Simulation summary

1. amorphous In-Ga-Zn oxide (In:Ga:Zn = 1:2:1), O atom (bonded to 3 In and 1 Zn; 3.49 Å from the defect) at interstitial H (charge +1; as a hydroxyl; nearest metals In at 2.6 Å, Zn at 2.7 Å, In at 2.8 Å, Zn at 2.9 Å and In at 3.0 Å): HSE06 on r2SCAN geometries (remark: such values missed their lab check; a learned potential made the glass) ¹⁷O quadrupole coupling constant (C_Q) 4.25 MHz